Computed values

Crystal & Symmetry & System & Theory & Remark & Result \\
\hline
Zr5CN4 & R-3m, no. 166 & under 6 GPa pressure & PBEsol & - & unit cell dimension a 3.218 Å; unit cell dimension c 39.30 Å; crystallographic density Dx 7.408 g/cm³; mean nearest-neighbour (NN) spacing 2.265 Å \\
ScTiAl2O6 & P-3m1, no. 164 & - & rSCAN & doubtful: it includes the strain energy of another functional's geometry & formation energy from the elements -3.43 eV/atom \\
LiAuCu & Imma, no. 74 & - & SevenNet-0 (machine-learned potential) & - & formation energy from the elements -0.26 eV/atom \\
InTe2 & P-3m1, no. 164 & (001)-plane biaxial strain: +1% & PBE & - & volume 31.1 A^3/atom \\
ordered Ge0.375Si0.625 & Amm2, no. 38 & (001)-plane biaxial strain: +4.5% & LAK & - & volume 23.0 A^3/atom \\
Ti9MnO20 & C2/m, no. 12 & - & r2SCAN & - & largest local magnetic moment (spin contribution) 2.850 Bohr magnetons \\
Mg3MnZn2O6 & P3m1, no. 156 & P3m1 ordering, 12% unlike pairs & PBE & - & net magnetization 0.41 Bohr magnetons per atom \\
Ti3Mn3InP & Amm2, no. 38 & - & PET-OMat-S (machine-learned potential) & - & volume 14.1 A^3/atom \\